{"formula": "MgBeGe2As4", "sg": "I-4", "xc": "LDA", "hole effective mass m_h* harmonically averaged over directions [m₀]": 0.137}
{"formula": "CdHgZn2Te4", "sg": "P-42m", "xc": "r²SCAN", "hole effective mass m_h* harmonically averaged over directions [m₀]": 0.162, "highest phonon frequency at q = 0 for the cell used in the calculation [cm⁻¹]": 167.4}
{"formula": "Al2Ga4P3As3", "sg": "#115", "xc": "r²SCAN+D4", "hole effective mass m_h* harmonically averaged over directions [m₀]": 0.226}
{"formula": "SnCdNa2Se4", "sg": "#82", "xc": "r²SCAN", "hole effective mass m_h* harmonically averaged over directions [m₀]": 0.578, "highest phonon frequency at q = 0 for the cell used in the calculation [cm⁻¹]": 235.3}
{"formula": "PtSeO4", "sg": "#82", "xc": "r²SCAN", "hole effective mass m_h* harmonically averaged over directions [m₀]": 2.829}
{"formula": "RbCdIrBrCl5", "sg": "P1", "xc": "TM", "remark": "doubtful", "hole effective mass m_h* harmonically averaged over directions [m₀]": 2.614}
{"formula": "AlGa3BN5", "sg": "#160", "xc": "rev-vdW-DF2", "hole effective mass m_h* harmonically averaged over directions [m₀]": 0.558}
{"formula": "LiLaSrSSe2", "sg": "#63", "xc": "vdW-DF-C09", "hole effective mass m_h* harmonically averaged over directions [m₀]": 0.709}
{"formula": "HfSe2Br2", "sg": "#12", "xc": "BEEF-vdW", "hole effective mass m_h* harmonically averaged over directions [m₀]": 2.516}
{"formula": "Li2Cs3I5", "sg": "#44", "xc": "PBEsol", "hole effective mass m_h* harmonically averaged over directions [m₀]": 0.900, "arithmetic mean of the Voigt and Reuss shear moduli [GPa]": 6.33, "isotropic Young's modulus in the Voigt–Reuss–Hill (VRH) scheme [GPa]": 16.26, "Poisson's ratio (Voigt–Reuss–Hill average)": 0.284, "polycrystalline longitudinal sound velocity [km s⁻¹]": 2.196}
{"formula": "HgPb4SSe4", "sg": "#160", "xc": "TASK", "hole effective mass m_h* harmonically averaged over directions [m₀]": 0.302}
{"formula": "KCuI2", "sg": "I-42d", "xc": "r²SCAN", "hole effective mass m_h* harmonically averaged over directions [m₀]": 0.987}
{"formula": "Lu2Ba2O5", "sg": "#46", "xc": "PBEsol", "remark": "doubtful", "hole effective mass m_h* harmonically averaged over directions [m₀]": 0.853}
{"formula": "GeAl2O4", "sg": "Ama2", "xc": "AM05", "hole effective mass m_h* harmonically averaged over directions [m₀]": 2.250}
{"formula": "SnNi2O4", "sg": "#227", "xc": "mBEEF", "remark": "not the ground state", "hole effective mass m_h* harmonically averaged over directions [m₀]": 2.123, "largest single-site spin moment (m_max) [μ_B]": 1.663}
{"formula": "Ga4Al2BP7", "sg": "R3m", "xc": "r²SCAN", "hole effective mass m_h* harmonically averaged over directions [m₀]": 0.279}